At the r2SCAN level, a thin film exposing the (110) face of NiAlP (about 12 Å thick, orientation given in the ordered crystal's axes, with thallium in place of the outermost aluminum) shows a density of states N(E) averaged over approximately E_F ± 0.2 eV of 0.389 states/eV per atom.
At the PBEsol level, As replacing Se (site 3 of 3) in trigonal Li2Ta2Se3S (P3m1, trigonal) (1 in every 12 substituted) shows a substitution energy of 1.14 eV.